Simulation summary

HSE06 hybrid DFT run on theta-Al2O3, Hf_Al–H_i complex, charge +1, spin 1/2, on the Al site with 6 O at a mean 1.93 Å, about Cs symmetry, nucleus: O with 4 Al at 1.79 to 2.00 Å, 2.48 Å from the atom with the most spin, mean of 2 alike (remark: this charge is never the stable one) finished: ¹⁷O Fermi contact term = -10.9 MHz, ¹⁷O anisotropic HFCC A_aniso (A∥ = A_iso + 2A_aniso) = -1.44 MHz, electric quadrupole interaction constant eQV_zz/h of O-17 = -0.92 MHz, EFG asymmetry (V_xx − V_yy)/V_zz = 0.27, ∫(ρ↑ − ρ↓) dV over the atom's Voronoi cell = 0.009 electrons, PAW-sphere s spin population of the atom = 0.001 electrons
r²SCAN on HSE06 geometries run on HfO2 [Pca21], Mg on Hf's site next to Ta on Hf's site, charge 0, spin 1/2, about C1 symmetry, nucleus: O with 2 Hf at 1.99 to 2.08 Å and 1 Mg at 2.14 Å, 2.66 Å from the atom with the most spin (remark: this charge is never the stable one; the electron may be partly the host's own; in a test radical the isotropic part was over 25% off the all-electron value) finished: ¹⁷O Fermi contact term = -10.1 MHz, ¹⁷O anisotropic HFCC A_aniso (A∥ = A_iso + 2A_aniso) = -10.2 MHz
HSE06 hybrid DFT run on baddeleyite (ZrO2), point defect Co_Zr, charge -1, spin 2, about C1 symmetry, nucleus: O with 3 Zr at 2.12 to 2.25 Å and 1 Co at 2.30 Å, 2.3 Å from the atom with the most spin finished: ¹⁷O Fermi contact term = -7.27 MHz, ¹⁷O anisotropic HFCC A_aniso (A∥ = A_iso + 2A_aniso) = -2.48 MHz, electric quadrupole interaction constant eQV_zz/h of O-17 = -1.05 MHz, EFG asymmetry (V_xx − V_yy)/V_zz = 0.72, ∫(ρ↑ − ρ↓) dV over the atom's Voronoi cell = 0.048 electrons, PAW-sphere s spin population of the atom = 0.004 electrons
PBEsol on HSE06 geometries run on ZrHfO4 [Pc], Mg_Hf–N_O complex, polar orthorhombic phase, Hf and Zr in alternate (001) planes, charge +2, spin 1/2, on the O site with 2 Hf and 1 Zr at a mean 2.11 Å, about C1 symmetry, nucleus: O with 2 Hf at 2.10 to 2.36 Å and 2 Zr at 2.22 Å, 3.64 Å from the atom with the most spin finished: ¹⁷O Fermi contact term = -2.79 MHz, ¹⁷O anisotropic HFCC A_aniso (A∥ = A_iso + 2A_aniso) = -1.61 MHz, electric quadrupole interaction constant eQV_zz/h of O-17 = 0.88 MHz, ∫(ρ↑ − ρ↓) dV over the atom's Voronoi cell = 0.010 electrons